DFT results

With r2SCAN+rVV10, we obtain for CdIn2Br2Cl2 [C2/m, monoclinic] an energy above hull of 36 meV/atom, a cohesive energy of 2.75 eV/atom and a density of 4.48 g/cm³.